optB88-vdW//rev-vdW-DF2 gives CHCCHC* dissociation into CHCCH* and C* on Rh(100) (remark: the same calculation in rev-vdW-DF2 missed its lab check) an Ea from the adsorbed reactant of 0.90 eV.